Calculations on GaAlO3 in Cm (+2.25% biaxial strain in the (001) plane) with PBE+D2 yield a mean electron mass of 0.31 m_e.
Calculations on CoV₂S₂Se₂ in Cm, no. 8 (-0.5% biaxial strain parallel to (001)) with PET-OMat-S (machine-learned potential) yield an energy relative to the unstrained cell of 0.396 meV/atom and a mean in-plane stress, positive in tension of -0.845 GPa.
Calculations on ordered Sn₃P₀.₅As₁.₅ in R3̄m, no. 166 with GGA-PBEsol yield an energy of formation of 0.18 eV/atom.
Calculations on GaAl₅N₆ (gallium aluminum nitride) in P3m1, no. 156 with HSE yield a theoretical smallest direct gap of 4.827 eV.
With MACE-MPA-0 (machine-learned potential), we obtain for NbTiO4 in P4/mmm (+0.8% uniaxial strain along [001]) an energy relative to the unstrained cell of 0.936 meV/atom and a uniaxial stress, positive in tension of 3.676 GPa.
With PBEsol+D3(BJ), we obtain for In7P4As3 in Cm (+2.4% biaxial strain in the (001) plane) a volume of 27.0 Å³/atom.
With optB88-vdW, we obtain for Si₂CGe in P3m1, no. 156 a density of states within about 0.4 eV of the Fermi level of 0.201 states/eV per atom.
Calculations on VNb2TaO8 in P2/m with DFT-LDA (remark: doubtful: it includes the strain energy of another functional's geometry) yield an energy of formation of -2.92 eV/atom.